CAM-B3LYP gives KGaSnS4 (#82) (-1.5% biaxial strain in the (001) plane) a theoretical smallest direct gap of 6.322 eV. Experiment gives unstrained KGaSnS4 (cubic, Pa-3) a band gap of 2.1 eV. PET-MAD-S 1.6 (machine-learned potential) gives Ta7Ir (#200) a shear modulus (Hill average) of 77.03 GPa, a Young's modulus (Hill average) of 201.3 GPa, an elastic constant C11 of 299.7 GPa, an elastic constant C12 of 110.1 GPa, an elastic constant C44 of 67.02 GPa and a Poisson's ratio (Hill average) of 0.306. HSE06+BSE predicts that BaLaO2Cl (#99) (remark: doubtful) has a binding energy of the lowest direct exciton of 0.706 eV and a refractive index at 589 nm with excitons of 1.962. HSE06 gives Ru2Ga2Ge (#164) a density of states within about 0.2 eV of the Fermi level of 0.392 states/eV per atom.